DFT results

## CaKP [P4/nmm, no. 129]
r2SCAN+rVV10 results
magnetization M: 0.00 μB per atom

## Cu5Se3Tl [P42/mnm, no. 136]
r2SCAN meta-GGA results
magnetization M: 0.00 μB per atom

## RaPd2P2 [I4/mmm]
r2SCAN meta-GGA results
magnetization M: 0.00 μB per atom

## OZn [R3m, no. 160]
HSE06 hybrid DFT results
magnetization M: 0.00 μB per atom
experiment: OZn (P63mc): saturation moment per atom = 0.0045 μB (298 K, defect-induced, 480 nm sputtered oxygen-tuned film; thicker films diamagnetic, SQUID magnetometry)

## Pd5SSn [P4/mmm, no. 123]
GGA-PBEsol results
magnetization M: 0.00 μB per atom

## TlSnCl5 [C2/m]
r2SCAN+rVV10 results
magnetization M: 0.00 μB per atom

## INaO6Pb [P312, no. 149]
HSE06+D3 results
magnetization M: 0.00 μB per atom

## OSn [P213, no. 198]
r2SCAN meta-GGA results
magnetization M: 0.00 μB per atom

## Cu4LuRh [F-43m, no. 216]
r2SCAN meta-GGA results
magnetization M: 0.00 μB per atom

## C15 Mg2Pr
GGA-PBE results
remark: 4f moments left out
magnetization M: 0.00 μB per atom

## ErGe2Ni2 [I4/mmm, no. 139]
r2SCAN meta-GGA results
remark: 4f moments left out
magnetization M: 0.00 μB per atom

## Al4Co3Cu [Im-3m, no. 229]
r2SCAN meta-GGA results
remark: the magnetic order is undecided
magnetization M: 0.25 μB per atom

## orthorhombic perovskite CdO3Sn
r2SCAN meta-GGA results
magnetization M: 0.00 μB per atom

## AlAsO4 [Pnma, no. 62]
r2SCAN meta-GGA results
magnetization M: 0.00 μB per atom

## CsNaCO3 [C2221]
r2SCAN meta-GGA results
magnetization M: 0.00 μB per atom

## Al2Ba [P6/mmm, no. 191]
GGA-PBE results
magnetization M: 0.00 μB per atom

## Rh2GaAl [Fm-3m]
r2SCAN meta-GGA results
magnetization M: 0.00 μB per atom

## Al2Cu2HTe4 [P1, no. 1]
r2SCAN meta-GGA results
remark: the magnetic order is undecided
magnetization M: 0.00 μB per atom

## BaCa3Hf2O7(O2) [Pmc21]
r2SCAN meta-GGA results
magnetization M: 0.00 μB per atom

## Ca3Ni7Y2 [P-3m1, no. 164]
r2SCAN meta-GGA results
magnetization M: 0.00 μB per atom

## ordered Sr0.2Ca0.8O [I4/m, no. 87]
r2SCAN+rVV10 results
magnetization M: 0.00 μB per atom

## La3Sn [Pm-3m, no. 221]
GGA-PBE results
magnetization M: 0.00 μB per atom

## diamond cubic Si [Fd-3m, no. 227]
r2SCAN meta-GGA results
magnetization M: 0.00 μB per atom

## epsilon-Ag3Sn [Pmmn]
r2SCAN meta-GGA results
magnetization M: 0.00 μB per atom